DFT results

Compound, Functional, Remark, Base-10 logarithm of the forward reaction rate constant in s⁻¹ at 200 °C, Base-10 logarithm of the forward reaction rate constant in s⁻¹ at 300 °C, Base-10 logarithm of the forward reaction rate constant in s⁻¹ at 400 °C, "Common logarithm of the rate constant of the back reaction in s⁻¹ per site, at 300 °C and unit coverages"
the reaction Al(CH3)2* → Al(CH3)* + CH3* on Al/Cu-terminated η2-CuAl(001) (axes b < c < a), harmonic transition-state theory on optB88-vdW//rev-vdW-DF2, the same calculation in rev-vdW-DF2 missed its lab check on barriers, 10.1, 10.7, 11.1, 7.1